We ran the RPA on formation and cohesion (on r2SCAN's orbitals) on Sr3GaN3 (P63/m) and found that its atomisation energy per atom within the random phase approximation (RPA) is 3.85 eV/atom and its RPA formation energy is -0.758 eV/atom.

When V4Al2CN(10-10) (P-3m1) is calculated with DFT-r2SCAN, the vacuum work function is 4.16 eV.